Computed values

[LDA on r2SCAN+rVV10 geometries] wurtzite-type Al0.75Y0.25N(0001) capacitor with N-terminated ZrN(111) electrodes at zero bias, thickness: 8 cation planes, alloy ordering: zigzag chains of the minority cation, electrodes: B1 ZrN strained to the film, domain state: single (remark: the same calculation in r2SCAN+rVV10 missed its lab check; an electrode reconstructed; an interface reacted; includes any change in the interface's bonding): electron barrier change ΔΦn upon polarization switching (away from the electrode minus toward it) = 0.75 eV
[PBEsol on r2SCAN geometries] HfB2 (P6/mmm), Ir_i diffusion (remark: not checked against measurements; may not be converged with the cell's size): solution energy at the highest saddle point, relative to bulk Ir = 12.68 eV
[RPBE-D3//r2SCAN+rVV10] Zr(NMe2)4 adsorbed on bare α-quartz SiO2(0001), closed by siloxane bridges, molecular adsorbate, areal density 0.70 nm⁻² (remark: not checked against measurements): E_ads (negative for stable adsorption) = -0.67 eV
[DFT (r2SCAN)] Al3Ta (I4/mmm), TiAl3-type (D022) structure, pulled in tension along [001] under a constant hydrostatic tension of 2 GPa, other stresses allowed to relax, stress and strain zeroed at the hydrostatic state: minimum acoustic wave modulus ρv_min² (12.5% strain in tension) = 42.9 GPa
[rev-vdW-DF2] amorphous InGaZnO4 slab bearing 6.9 OH per square nanometer of surface, band of the O-H stretch of OH bonded to Ga (the higher in wavenumber of 2 such; one mode per cell) at the reacting site after the step O-GaMe2* + H2O → O-GaMe(OH)* + CH4 (earlier: GaMe3 binds at O-H and loses Me as CH4), cell covering 1.2 square nanometres (remark: not checked against measurements; one small patch, and a learned potential made the glass; the product may have lower forms): per-cell infrared absorption intensity for light polarized normal to the surface = 1.2 km/mol
[HSE06 on r2SCAN+rVV10 geometries] polar Pca2₁ ZrO2 containing Nd on 6.25% of cation sites together with compensating O-site vacancies on 1.56% of O sites, film orientation (001), biaxial strain -2%, one Zr30Nd2O63 SQS, switching path: uniform, via Pbcm, oxygen through the cation planes (remark: 4f levels left out): calculated bandgap (at the transition state) = 4.80 eV
[DFT-PBEsol] adsorbed Co monomer on a pseudomorphic Cu double layer on Rh(111) (remark: the same calculation in r2SCAN+rVV10 missed its lab check on metal adatoms; the added element's arrangement is assumed): Ead, free-atom reference (negative for exothermic adsorption) = -3.365 eV
[DFT (r2SCAN)] IrSi (Pnma), point defect Br_i, lowest-energy site, Br kicks out Si and occupies its site, Br coordinated by 6 Ir and 3 Si, host Si displaced off-lattice (remark: rough, from a coarse k-mesh): defect relaxation volume = 23.8 Å3